First-principles data

| Compound | Space group | Functional | Remark | B/G ratio | Longitudinal elastic wave velocity (vl) [km s⁻¹] | Shear wave velocity [km s⁻¹] | Mean acoustic wave velocity [km s⁻¹] | Debye temperature [K] | Amorphous limit of the lattice thermal conductivity [W m⁻¹ K⁻¹] | lab value |
|---|---|---|---|---|---|---|---|---|---|---|
| La | R-3m | r2SCAN | metallic, and in good metals electrons carry most of the heat | 1.69 | 2.64 | 1.52 | 1.68 | 150 | 0.28 | La (P63/mmc): transverse speed of sound 1.5 km/s; La (hexagonal, P63/mmc): longitudinal speed of sound 2770 m/s (293 K); La (β): Debye temperature 140 K (calorimetric, at 0 K) |
| Mg3Ag4In | R-3m | r2SCAN | metallic, and in good metals electrons carry most of the heat | 2.51 | 4.06 | 2.07 | 2.32 | 262 | 0.66 | - |
| C10H6N2O2 | P-1 | r²SCAN+rVV10 | - | 2.30 | 3.82 | 2.00 | 2.24 | 306 | 0.92 | - |
| SnAg2SrSe3S | P1 | r²SCAN+rVV10 | - | 2.86 | 3.26 | 1.59 | 1.79 | 181 | 0.41 | - |